## FeIr₂ [#11]
HSE12 results
density of states within about 0.4 eV of the Fermi energy: 0.514 states/eV per atom
electron spin polarization in an energy window around EF: -2.46 %
maximum local spin moment: 3.585 Bohr magnetons

## TaNb₂Mo₇W [#8]
PBEsol results
enthalpy of formation: -0.09 eV atom⁻¹

## Rh8Al [I4/mmm], (110) surface, 11.3 Å film
r2SCAN+D3(BJ) results
remark: doubtful: it includes the strain energy of another functional's geometry
γ_surf: 2.85 J/m²

## HfSi2C3 [Imm2], (100) surface, 9.6 Å film
PBEsol results
valence band maximum below the vacuum level: 4.47 eV

## (110)-oriented Ir₅Rh surface [#38], t_film = 5.8 Å
PBEsol results
work function: 5.15 eV

## SrB₂S₄ [#10], Te_S (site 2 of 2), site fraction 1/16
HSE06 results
theoretical maximum bandgap in the neighbourhood of the Fermi energy: 2.759 eV
theoretical ε(lowest unoccupied) − ε(highest occupied): 2.759 eV

## Ag₄GaSn [#12], neutral Bᵢ, supercell size: 24 atoms, reference: pure elements
r2SCAN+SOC results
remark: doubtful: it includes the strain energy of another functional's geometry
ΔEf: 1.89 eV

## (001)-oriented α-TeVO₄ surface, t_film = 12.1 Å
r²SCAN results
maximum local spin moment: 0.847 Bohr magnetons

## alpha-trizinc divanadate, Au_Zn (site 2 of 2), site fraction 1/6
r2SCAN+D3(BJ)-ATM results
ΔE_sub: 4.84 eV

## LaSc2Al2 [P4/mbm], (100) surface, 17.0 Å film
PBEsol results
γ_surf: 1.44 J/m²

## Rh₁₂Sn₁₂SbS₁₁ [#1]
HSE06 results
theoretical maximum bandgap in the neighbourhood of the Fermi energy: 0.241 eV
theoretical ε(lowest unoccupied) − ε(highest occupied): 0.000 eV

## Ag₄Au₄Ga₂Sb [#12]
HSE06 results
remark: doubtful: the cell and its end members may not have kept one structure
mixing energy relative to Au₈Ga₂Sb and Ag₈Ga₂Sb in the C2/m structure: -38.66 meV/atom